r2SCAN+rVV10, from the Fermi surface gives the Mg-Bi compound MgBi2 (space group C2/m) a mean plasma frequency of 5.69 eV.